{"formula": "Ba2CuF6", "sg": "I4/mmm", "xc": "r²SCAN", "abs(CQ) for Cu [MHz]": 114, "highest pure quadrupole resonance frequency of copper [MHz]": 57.0}